With rev-vdW-DF2, we obtain for the decomposition of adsorbed RhH(PF3)4 to adsorbed RhH(PF3)3 and PF3 over the rhodium (111) surface with 1.9 preadsorbed PF3 per square nanometer (lateral cell area: 1.57 nm²) a transition-state Rh–P bond length for the bond being broken of 2.80 Å, a ν_imag of the transition state (magnitude, slab frozen) of 55 cm^-1, a net Bader charge of the adsorbate at the transition state of -0.43 e and a ZPE difference between transition state and initial state of 0.00 eV.